graphene (free-standing) with a six-atom, single-ring vacancy, plus one Cl atom; r2SCAN+rVV10 (remark: not checked against measurements; roughly relaxed, and needn't be a minimum or a saddle); constrained energy at the widest channel's bottleneck relative to the free atom: -1.81 eV
C (one atom) on suspended graphene containing a divacancy; r2SCAN+rVV10 (remark: not checked against measurements; roughly relaxed, and needn't be a minimum or a saddle); constrained energy at the widest channel's bottleneck relative to the free atom: -6.44 eV
one Br atom on unsupported pristine monolayer WS2 in the 1H phase; HSE06-D3(BJ) on r2SCAN+rVV10 geometries (remark: r2SCAN+rVV10 missed the one such barrier measured; bonds of the sheet break open; new bonds form within the sheet; partly strain, at r2SCAN+rVV10's lattice constant); transition-state energy for permeation relative to the free atom: 8.69 eV; energy of the penetration transition state referenced to ½ Br2: 9.84 eV
single Fe atom on unsupported 1H-phase WS2 monolayer with one substitutional O at an upper-face S site; HSE06+rVV10 on r2SCAN+rVV10 geometries (remark: the same calculation in r2SCAN+rVV10 missed its lab check; the path crosses beside the opening); transition-state energy for penetration relative to the free atom: 1.82 eV; energy of the penetration transition state referenced to the adatom on the pristine sheet: 2.45 eV